Task: estimate the HSE06 result for BaSbO3 (P-1).
Answer: Hill shear modulus 25.23 GPa, VRH-averaged elastic modulus E 71.30 GPa, max. Γ phonon freq. (computed cell) 645.9 cm^-1, Voigt-Reuss-Hill Poisson ratio ν_VRH 0.413, longitudinal wave speed cL in a polycrystal 5.036 km/s and transverse acoustic velocity vT in polycrystalline form 1.937 km/s